Calculated properties

formula; space group; system; method; remark; result
gaseous Co(CO)4⁻; -; singlet, anion of: tetracarbonylcobalt; ωB97X-D3(BJ); -; "distance from the cobalt centre to a ligand carbon atom 1.757 angstrom; smallest ∠(C–Co–C) 109 °; largest carbon–cobalt–carbon bond angle 110 °"
amorphous InGaZnO4 of low density (5.24 g/cm³); -; "O atom (of a hydroxyl; neighbours Ga at 1.85 Å (which has 4 O), In at 2.18 Å (5 O); H at 0.992 Å; 0.99 Å from the defect) at interstitial H (charge -1; as a hydroxyl; nearest metals Ga at 2.5 Å, In at 2.6 Å, Zn at 2.8 Å, In at 3.0 Å and In at 3.1 Å)"; HSE06 ΔSCF on r2SCAN geometries; "a learned potential made the glass; metals trap two of the electrons, and in HSE06 such forms are almost never as stable as charge +1; without the cell's charged background, about 0.2 eV higher per unit of positive charge"; O 1s binding energy relative to the average for oxygen in the defect-free film 0.85 eV
Mo2C; Pbcn; -; rev-vdW-DF2; not checked against measurements; "Gibbs free energy of formation at 200 °C (harmonic approximation) -0.191 eV per atom; Gibbs free energy of formation at 300 °C (harmonic approximation) -0.192 eV per atom; Gibbs free energy of formation at 400 °C (harmonic approximation) -0.194 eV per atom"
the gas-phase dissociative electron attachment e⁻ + HfCl4(C2H4) → HfCl3(C2H4)⁻ + Cl; -; -; PBE0-D3(BJ)//ωB97X-D3(BJ); not checked against measurements; thermochemical threshold at 0 K 1.67 eV
CH4 adsorbed on bare Ge(100), with buckled dimers (p(2×2)); -; coverage 0.78 per nm², intact; HSE06-D3//r2SCAN+rVV10; the same calculation in r2SCAN+rVV10 missed its lab check; adsorption energy (negative if bound) -0.23 eV
a-In–Ga–Zn–O with cation ratio In:Ga:Zn = 5:1:3; -; "O atom (bonded to 2 Ga and 1 Zn; 2.96 Å from the defect) at an O vacancy holding one H (charge +1; as H on metal; the missing O was bonded to 1 Ga and 2 Zn; nearest metals Ga at 1.9 Å, Zn at 2.0 Å, Zn at 2.3 Å, In at 3.0 Å and Ga at 3.4 Å)"; r2SCAN meta-GGA; "not checked against measurements; a learned potential made the glass; without the cell's charged background, about 0.2 eV higher per unit of positive charge; with the core hole its sign may differ"; "initial-state O 1s core-level shift (CLS) from the mean O binding energy in the defect-free film 0.18 eV; initial-state chemical shift of the O 1s XPS binding energy from the same atom's defect-free value 0.11 eV"
Cu in bcc Mo (at the Σ13 (431)[-111] STGB); -; substitutional solute on the Mo site, 3.95 atoms nm⁻²; LAK + Landauer transport; "the same calculation in r2SCAN missed its lab check on pure metals' clean boundaries; may not be converged"; "RA_doped − RA_clean 0.044 fΩ m²; ASR (area-specific resistance) 0.907 fΩ m²; mean electron reflectance 50.8 %; Landauer conductance per unit cross-sectional area 0.5599 ×10¹⁵ S/m²"
Si(CH3)(OH)2–OSiH3 + H2PO4⁻(aq) (Si–O cleavage, low-k SiCOH cluster model); -; explicit solvation by 3 further H2O, 1 mol dm⁻³ etchant, by an associative mechanism; r2SCAN-D4/SMD//B3LYP-D4; "this method missed its lab check; the change with temperature is unreliable"; "per-bond log10 TST rate (rate in s⁻¹) for 1 M etchant at T = 80 °C 1.6; per-bond log10 TST rate (rate in s⁻¹) for 1 M etchant at T = 160 °C 1.9"
monoclinic HfO2; P21/c; Si on Hf's site next to interstitial N, charge +3, C1 symmetry, local vibrational mode: the 4th highest of 4; r2SCAN meta-GGA; "its lab check passed, but had no case like this; may lie within the host's longitudinal optical band"; "harmonic vibrational frequency 831 cm-1; harmonic LVM frequency (defect nitrogen as ¹⁵N instead of ¹⁴N) 829 cm-1"
isolated neutral Cr–Pt atom pair; -; lowest of the calculated electronic states; scalar-relativistic r2SCAN; -; "energy separation of the two lowest-lying electronic configurations found at an internuclear distance of 1.5 Å 0.52 eV; energy separation of the two lowest-lying electronic configurations found at an internuclear distance of 1.6 Å 0.65 eV; energy separation of the two lowest-lying electronic configurations found at an internuclear distance of 1.8 Å 0.25 eV; energy separation of the two lowest-lying electronic configurations found at an internuclear distance of 2 Å 0.05 eV"
Si4O5N2 glass; -; reaction Si-N + NH3 → Si-NH2 + H-N of one molecule with one Si-N bond, at one 1.81 Å bond picked for a low transition state, with the attacked Si bonded to 2 O and 2 N, and the leaving N to 3 Si at angles of 86° and 150° to the bond, at the transition state; r2SCAN+rVV10; a learned potential made the glass; "Bader charge on the attacked Si atom 3.19 e; Bader charge of the leaving nitrogen -2.23 e; Bader charge q of the N from the incoming molecule -1.49 e; net Bader charge on the transferring H 0.55 e"
gas-phase reaction Li(EtCp) → Li + EtCp; -; -; PBE0-D3(BJ); -; "shortest Li-C distance to the leaving ligand in the reactant 2.077 angstrom; d_max(Li-C) to the leaving ligand in the reactant 2.097 angstrom; total Mayer-Wiberg bond order to the leaving ligand 0.24; Σq_Bader over the atoms of the leaving ligand, reactant state -0.87 e; ΔE_elec for dissociation into unrelaxed fragments 359 kJ/mol"
cubic In2O3; -; P incorporated on the In sublattice (P(In)), 1 × 10²⁰ cm⁻³ defects in the +2 charge state on C2 indium sites, excluding phonon scattering by free carriers; r2SCAN + T-matrix and Boltzmann transport; this method missed its lab check on dopants that give free carriers; "average defect scattering rate of 0.5 THz phonons from mass contrast alone 0.0082 ns⁻¹; average defect scattering rate of 1 THz phonons from mass contrast alone 0.12 ns⁻¹; average defect scattering rate of 1.5 THz phonons from mass contrast alone 0.58 ns⁻¹; average defect scattering rate of 2 THz phonons from mass contrast alone 1.8 ns⁻¹; average defect scattering rate of 3 THz phonons from mass contrast alone 8.5 ns⁻¹; average defect scattering rate of 4 THz phonons from mass contrast alone 31 ns⁻¹"
gas-phase dissociative electron attachment e⁻ + TaF4(OtBu) → TaF3(OtBu)⁻ + F; -; -; PBE0-D3(BJ)//ωB97X-D3(BJ); not checked against measurements; thermochemical threshold at 0 K 4.70 eV
P-4m2 Si3Ge doped with 1.5×10²¹ cm⁻³ Al (4.17% of the Si sites); -; ordered alloy, periodic array of neutral dopants, site beside 2 Si and 2 Ge, at the undoped r2SCAN lattice, site symmetry mm2, no spin-orbit coupling; r2SCAN meta-GGA; "not checked against measurements; another form is close in energy, and other methods may prefer it"; "Fermi level depth below the valence band maximum (undoped host, rigid-band approximation, same hole concentration) 0.430 eV; density of states at the Fermi energy for a rigid-band model of the pristine host with equal hole density 5.9e+21 per eV per cm³"
CH3O/Ru(10-15); -; -; RPBE//rev-vdW-DF2; the same calculation in rev-vdW-DF2 missed its lab check; energy of formation from CH4(g), H2O(g) and H2(g) 0.65 eV
β-Si3N4(0001) with NH2 and NH coverages of 6.0 and 6.0 nm⁻²; -; "band of the antisymmetric N-C stretch of CH3 bonded to N (mixed with the skeletal bend at Hf bonded to five N; rock of CH3 bonded to N; 2 modes per cell) at the reacting site after the step N-H* + Hf(NMe2)4 → N-Hf(NMe2)3* + HNMe2, A_cell = 1.5 nm²"; rev-vdW-DF2; the product may have lower forms; average length of the bonds undergoing the stretching vibration 1.451 angstrom
polar orthorhombic (Pca21) HfO2 with Al on 6.25% of the cation sites and compensating vacancies on 1.56% of the O sites; -; (111) film at 0% biaxial strain, one quasi-random Hf30Al2O63 cell; DFT-LDA; not checked against measurements; "average clamped static dielectric constant 23.0; clamped out-of-plane dielectric constant of the film (static) 24.5; mean high-frequency relative permittivity 5.05; εaa(0) at fixed strain, a being the long axis 19.6; static dielectric tensor component ε22 at constant strain 23.5; static dielectric constant parallel to the polarization axis c at constant strain 25.8"
wurtzite GaN; -; complex of a N vacancy and Sn incorporated on the Ga sublattice (V(N)–Sn(Ga)), net spin moment: 1 μB for charge +1, 0 μB for charge 0; r2SCAN meta-GGA; such barriers missed their lab check, and real ones can be far lower; "classical electron-capture energy barrier from the crossing of the configuration-coordinate curves, initial charge +1 0.04 eV; Marcus barrier for conduction-band electron capture by the +1 charge state 0.04 eV; classical barrier for hole capture at charge state 0 (configuration-coordinate diagram) 0.80 eV; ΔEb for h⁺ capture (Marcus), initial charge state 0 0.68 eV"
gaseous WCl5(OH); -; name: pentachloro(hydroxo)tungsten; ωB97M-V//ωB97X-D3(BJ); -; "W 5d character of the excess-electron orbital in the relaxed anion 63 %; Cl 3p character of the excess-electron orbital in the relaxed anion 34 %; r.m.s. radius of the attached electron's orbital in the geometry-optimised anion 1.8 angstrom"
Pbcn-phase HfO2 supercell with substitutional doping of 3.12 La per 100 cations and 1.56 F per 100 anions; -; no applied stress, one SQS realization with cell contents Hf31LaO63F; HSE06 on r2SCAN+rVV10 geometries; not checked against measurements; "highest occupied level relative to that of the polar Pca2_1 phase, aligned at the anions -0.32 eV; conduction band minimum relative to that of the polar Pca21 phase (aligned at the anions) 0.11 eV"
an isolated pair of neutral Cl and Mo atoms; -; lowest electronic state found, head-on collision, by centre-of-mass energy; scalar-relativistic PBE0; not checked against measurements; "distance of closest approach at 1 eV 1.736 angstrom; distance of closest approach at 3 eV 1.668 angstrom; distance of closest approach at 10 eV 1.516 angstrom; distance of closest approach at 30 eV 1.301 angstrom; distance of closest approach at 100 eV 1.031 angstrom; distance of closest approach at 300 eV 0.795 angstrom"
tetragonal PbTiO3; -; Mo incorporated on the Ti sublattice (Mo(Ti)); G₀W₀@r2SCAN + r2SCAN relaxation energies; "less sure for a partly filled d or f shell; the host's gap is unsure; not converged with the cell's size; not checked against measurements"; E(+2/+1) - E_VBM 2.04 eV
aqueous oxidation of the Si-H bond of SiH-H on an edge of a ten-atom cage cut from silicon and capped with H, as on a (100) face (a cluster model of silicon) by peracetic acid; -; reactants plus 3 explicit H2O, etchant conc. 1 M, multistep oxidative route; r2SCAN-D4/SMD//B3LYP-D4; "this method missed its lab check; in ωB97M-V/SMD it lies below a neighboring minimum, so is no barrier from that side"; relative Gibbs free energy of TS1 (Si-O bond forming and 2 H transfers, 25 °C, separated reactants set to zero) 76.0 kJ/mol
N substituting for one Si atom at a depth of 2.5 Å in Si-terminated tetragonal WSi2(112); -; N moves off-site on relaxation; r2SCAN+rVV10 on rescaled rev-vdW-DF2 geometries; "the same calculation in rev-vdW-DF2 missed its lab check on pure metals; metastable, as a structure with a displaced host atom lies lower"; "E_form(N_Si) with respect to NH3(g) − 3/2 H2(g) and solid Si 3.07 eV; ΔE_seg (this site minus the equivalent site at 4.4 Å depth) -1.23 eV"
hydroxyl-terminated α-Al2O3(0001) at a bridging OH coverage of 15.3 nm⁻²; -; "O atom (in CH4AlO; bonded to H and Al; accepting an H bond from O) of the adsorbed product of the step O-AlMe2* + H2O → O-AlMe(OH)* + CH4 (earlier: AlMe3 monomer binds at O-H and loses Me as CH4), coverage 0.73 × 10¹⁴ cm⁻²"; r2SCAN on r2SCAN+rVV10 geometries; the product may have lower forms; "net Bader charge of the oxygen atom in the ground state -1.47 e; final-state Bader charge of O, including the core-hole charge -0.85 e; adsorbate Bader electron gain in the core-hole state (overstates charge transfer) 0.12"
gas-phase reaction RhCp(CO)2 → Rh(CO)2 + Cp; -; -; a collision-limit estimate on r2SCAN-D4//PBE0-D3(BJ) with Lindemann falloff; not checked against measurements; log10(k_max / s⁻¹) at 300 °C in 100 Pa N2, with k_max an upper bound on the rate constant -12.7
isolated neutral Cs–W atom pair; -; lowest electronic state found, head-on collision, vs. center-of-mass energy; scalar-relativistic LDA; "not checked against measurements; lacks spin-orbit coupling, which matters here"; "distance of closest approach at 1 eV 2.189 angstrom; distance of closest approach at 3 eV 2.044 angstrom; distance of closest approach at 10 eV 1.811 angstrom; distance of closest approach at 30 eV 1.566 angstrom; distance of closest approach at 100 eV 1.274 angstrom"
α-quartz GeO2; P3_121; H incorporated on the O sublattice (H(O)); DD-RSH-CAM; "a charge may not be stable; this method missed its lab check on levels"; "ZPL (h⁺ capture at q = 0) 6.51 eV; Franck-Condon shift dFC for capture of a hole by a center of charge 0 2.11 eV; mean phonon energy ħω for hole capture at q = 0 55 meV; crossing-point barrier for nonradiative multiphonon hole capture by the center in charge state 0 2.30 eV; luminescence band maximum for radiative capture of a hole by the defect with charge 0 4.40 eV; emission linewidth at room temperature for hole capture by the 0 charge state 0.90 eV"
GaMe3 adsorbed on Si(100)-(2×1), with one Cl on each dimer atom; -; associative (non-dissociative) adsorption at 0.85 nm⁻²; HSE06-D3//r2SCAN+rVV10; "not checked against measurements; at best metastable, as a reacted form is lower in r2SCAN+rVV10"; adsorption energy (negative if bound) -0.41 eV
gaseous Bi(vinyl)3; -; name: trivinylbismuth; ωB97X-D3(BJ); -; "Hirshfeld charge on Bi 0.36 e; Hirshfeld charge on each vinyl ligand -0.12 e"
heavily B-doped 4H-SiC (P6_3mc) with 6.25% substitution on the Si sublattice (3.0×10²¹ cm⁻³); -; r2SCAN cell dimensions of the dopant-free crystal, periodic neutral dopants, h site 4-fold coordinated by C, local point group 3m, spin-orbit effects excluded; HSE06 on r2SCAN geometries; "not checked against measurements; another form is close in energy, and other methods may prefer it"; root-mean-square matrix element for hole scattering by dopants, multiplied by the cell volume, at wavevector transfer 1.18 Å⁻¹ and 0.60 eV from the band edge 40 eV Å³